First-principles data

* Si(100) 2×1 with both atoms of every dimer bearing one H, etch step H2O2(g) → H2O (near the surface, with no covalent bond to it) + O (on its neighbour Ge and a further Si), with the surface's Ge-Si parted (the first reaction of H2O2 near the Si-Ge back bond of (*Ge)(*Si)(*SiH)SiH; Ge in place of one of the site's Si neighbours), 1.18 nm² cell: HSE06-D3(BJ)//r2SCAN+rVV10 (remark: not checked against measurements) adsorption energy of the unreacted molecule (negative = exothermic) -0.25 eV, ΔE from the separated reactants to the product -4.02 eV